DFT results

Calculations on Al2O3(0001) (corundum structure) covered by Cu(001) with r2SCAN+rVV10 (remark: this method failed a lab check: a work of adhesion's change between two substrates) yield a W_sep of 1.26 J m-2, a min(W_sep, 2γ_metal) of 1.26 J m-2 and a wetting angle of 112 deg. Experiment gives Cu on Al2O3 (a-Al2O3) a work of adhesion of 0.49 J/m² (liquid metal).
Calculations on F-43m BN(110)/F-43m GaAs(110) with r2SCAN+rVV10 yield a W_sep of 0.247 J m-2, a shortest distance across the interface of 3.16 Å and a dipole potential step across the interface of -0.0799 eV.
With r2SCAN+rVV10, we obtain for Fm-3m Au(110)/Ibam Ba2ZnBi2(010), fit 2 (remark: this method failed a lab check: work of separation) a W_sep of 1.39 J m-2.
Calculations on Fm-3m Au(110)/Ia-3 AgSbF6(110) with r2SCAN+rVV10 (remark: this method failed a lab check: work of separation) yield a W_sep of 0.681 J m-2.
Calculations on R-3m Sb2Te2Se(0001)/I4/mmm Tb2O2Te(101) with r2SCAN+rVV10 yield a W_sep of 0.516 J m-2, a shortest distance across the interface of 3.19 Å and a dipole potential step across the interface of 1.33 eV.
Calculations on Pm-3m VIr3(100)/I4/mmm Ca2ZnN2(001) with r2SCAN+rVV10 (remark: this method failed a lab check: work of separation) yield a W_sep of 2.24 J m-2.
With r2SCAN+rVV10, we obtain for Pm-3m TbHg(100) on P-43m Cu3TaSe4(100) (remark: this method failed a lab check: work of separation) a W_sep of 1.91 J m-2.
With r2SCAN+rVV10, we obtain for P6/mmm TaB2(10-11) on Fm-3m Cu(110) a W_sep of 2.92 J m-2, a shortest distance across the interface of 1.96 Å and a ΔΦ (TaB2 relative to Cu) of -0.0177 eV.
With r2SCAN+rVV10, we obtain for Fm-3m Mg2Sn(111)/I-42d CuGaS2(101), fit 2 a W_sep of 0.785 J m-2, a shortest distance across the interface of 2.40 Å and a dipole potential step across the interface of -1.09 eV.
Calculations on P4/mmm MnPt(001)/Fm-3m Rb2Se(111) with r2SCAN+rVV10 (remark: this method failed a lab check: work of separation) yield a W_sep of 0.767 J m-2.
With r2SCAN+rVV10, we obtain for TiN(001) on V-ended V2AlC(0001) (211 MAX structure) a W_sep of 3.11 J m-2, a min(W_sep, 2γ_metal) of 3.11 J m-2, a wetting angle of 41.7 deg and a vertical distance across the interface of 2.02 Å.
With r2SCAN+rVV10, we obtain for Pnnm PtO2(010) on P63/mmc MoTe2(0001) a W_sep of 0.511 J m-2, a shortest distance across the interface of 3.00 Å and a dipole potential step across the interface of 2.40 eV.
With r2SCAN+rVV10, we obtain for P4/mmm NbRu(101)/R-3m PtCoO2(01-12) a W_sep of 3.63 J m-2, a shortest distance across the interface of 2.01 Å and a ΔΦ (NbRu relative to PtCoO2) of -0.600 eV.
Calculations on SnO2-terminated BaSnO3(001) (cubic perovskite type) covered by Ni(111) with r2SCAN+rVV10 (remark: this method failed a lab check: a work of adhesion's change between two substrates) yield a W_sep of 1.92 J m-2, a min(W_sep, 2γ_metal) of 1.92 J m-2 and a wetting angle of 103 deg.
With r2SCAN+rVV10, we obtain for Fm-3m NaI(100)/Fm-3m HfO2(111) a W_sep of 0.273 J m-2, a shortest distance across the interface of 2.51 Å and a dipole potential step across the interface of 0.0562 eV.
Calculations on P63/mmc PdTe(0001)/I222 Ag2BaSnSe4(010) with r2SCAN+rVV10 (remark: this method failed a lab check: work of separation) yield a W_sep of 1.21 J m-2.